{"formula": "Sc4Zr2Sn3C3", "sg": "C2/c", "xc": "DFT (r2SCAN)", "partial DOS of Sc 3d states at EF per eV and Sc atom": 0.43, "partial DOS of Zr 4d states at EF per eV and Zr atom": 0.51, "partial DOS of Sn 5s states at EF per eV and Sn atom": 0.021, "partial DOS of Sn 5p states at EF per eV and Sn atom": 0.18, "partial DOS of C 2p states at EF per eV and C atom": 0.037}